Calculated properties

* BaO2 in C2/c: DFT-r2SCAN incompressibility 67 GPa [lab value: BaO2 (I4/mmm): bulk modulus = 105 GPa]
* In5Ga4 in C2/m: DFT-r2SCAN incompressibility 46 GPa
* 6H-perovskite Ir2YBa3O9: DFT-r2SCAN incompressibility 133 GPa
* CoFeP2 in P2_1/m: DFT-r2SCAN incompressibility 215 GPa
* Ni2YGe3 in I4/mmm: DFT-r2SCAN incompressibility 122 GPa
* MoAl3Mg2S8 in R-3m: DFT-r2SCAN incompressibility 87 GPa
* Zn2Ag4Mg3 in C2/m: DFT-r2SCAN incompressibility 79 GPa
* Hg2BeTe3 in Cmc21: r2SCAN+rVV10 incompressibility 48 GPa
* CoCu2Br4 in I-42m: r2SCAN+U+rVV10 incompressibility 29 GPa
* Pd6SbTe2 in I4mm: DFT-r2SCAN incompressibility 101 GPa
* BiAl2P in I-42d: r2SCAN+rVV10 incompressibility 66 GPa
* C9H8AgN5O3S2 in P2_1: r2SCAN+rVV10 incompressibility 17 GPa
* Cu2BiYO2Se2 in P4mm: DFT-r2SCAN incompressibility 88 GPa
* AlGa3La in I4mm: DFT-r2SCAN incompressibility 72 GPa
* Ca3GeTe4 in Pmn2_1: r2SCAN+rVV10 incompressibility 39 GPa
* Ag2YLaSb4 in P4mm: r2SCAN+rVV10 incompressibility 71 GPa
* ZnNiSr2N in P4/mmm: DFT-r2SCAN incompressibility 61 GPa
* Mg3Sr3Ba2 in Immm: DFT-r2SCAN incompressibility 14 GPa
* ZnAuCa2 in Amm2: DFT-r2SCAN incompressibility 43 GPa
* V2NiAu in P4/mmm: DFT-r2SCAN incompressibility 163 GPa
* Zn2MgS3 in Imm2: DFT-r2SCAN incompressibility 71 GPa
* InYCa in P3m1: DFT-r2SCAN incompressibility 44 GPa
* AlPtMn2 in I-4m2: DFT-r2SCAN incompressibility 135 GPa
* PtNiHf4 in I422: DFT-r2SCAN incompressibility 151 GPa